First-principles data

* MoWSi2C4 [P3m1]: r2SCAN+SOC electronic DOS in a window of about ±0.2 eV centered on the Fermi energy 0.410 states/eV per atom
* MoNiGe (molybdenum nickel germanide) [P6̄m2]: SCAN+rVV10 electronic DOS in a window of about ±0.2 eV centered on the Fermi energy 0.961 states/eV per atom, Fermi velocity averaged over the Fermi surface 2.648 10⁵ m/s
* InGaAsSb [R3m]: HSE06 hybrid DFT electronic DOS in a window of about ±0.2 eV centered on the Fermi energy 0.030 states/eV per atom
* Mo2CuAl [I4/mmm], on the lattice of V2CuAl: MS-B86bl electronic DOS in a window of about ±0.2 eV centered on the Fermi energy 0.475 states/eV per atom, Fermi velocity averaged over the Fermi surface 5.813 10⁵ m/s
* W₂GaC (tungsten gallium carbide) [R3m]: HISS electronic DOS in a window of about ±0.2 eV centered on the Fermi energy 0.443 states/eV per atom, Fermi velocity averaged over the Fermi surface 6.160 10⁵ m/s
* GaGePb [R-3m]: r2SCAN meta-GGA electronic DOS in a window of about ±0.2 eV centered on the Fermi energy 0.300 states/eV per atom
* SrIrO₃ (strontium iridium oxide) [Imma]: rMGGAC electronic DOS in a window of about ±0.2 eV centered on the Fermi energy 0.765 states/eV per atom
* CaIrGaZn [R3m]: DFT-LDA electronic DOS in a window of about ±0.2 eV centered on the Fermi energy 0.549 states/eV per atom, Fermi velocity averaged over the Fermi surface 4.708 10⁵ m/s
* BaPdInAl intermetallic [R3m]: DFT-LDA electronic DOS in a window of about ±0.2 eV centered on the Fermi energy 0.816 states/eV per atom, Fermi velocity averaged over the Fermi surface 3.943 10⁵ m/s
* CsAgAsCl₆ [C2], -0.5% [001] uniaxial strain: DFT-LDA (remark: doubtful: the average over energy may be far from the value at the Fermi level itself, and can even change the other way) electronic DOS in a window of about ±0.2 eV centered on the Fermi energy 0.572 states/eV per atom
* ZrGa₂ intermetallic [P6/mmm], strained +4.5% in shear between [0001] and [112̄0]: HSE06 hybrid DFT electronic DOS in a window of about ±0.2 eV centered on the Fermi energy 0.163 states/eV per atom, ΔE vs. the undeformed cell 9.469 meV atom⁻¹, shear stress component 3.796 GPa
* CuPS [Pmn21]: HSEsol electronic DOS in a window of about ±0.2 eV centered on the Fermi energy 0.228 states/eV per atom
* In₂BSb₃ [I4̄m2]: DFT (PBEsol) electronic DOS in a window of about ±0.2 eV centered on the Fermi energy 0.145 states/eV per atom, shear modulus (VRH average) 22.02 GPa, E_Hill 58.21 GPa, elastic constant C11 77.20 GPa, elastic constant C12 40.18 GPa, elastic constant C13 42.21 GPa
* PtCoO₂ (platinum cobalt oxide) [R3̄m]: DFT-LDA electronic DOS in a window of about ±0.2 eV centered on the Fermi energy 0.160 states/eV per atom, Fermi velocity averaged over the Fermi surface 6.627 10⁵ m/s
* WNbC2 [R3m]: MS2 electronic DOS in a window of about ±0.2 eV centered on the Fermi energy 0.361 states/eV per atom, Fermi velocity averaged over the Fermi surface 4.970 10⁵ m/s
* Cu₂GaFeTe₄ (copper gallium iron telluride) [I4̄]: r2SCAN meta-GGA electronic DOS in a window of about ±0.2 eV centered on the Fermi energy 0.470 states/eV per atom, spin polarization near the Fermi level -4.23 %, max. atomic spin moment ms 3.370 Bohr magnetons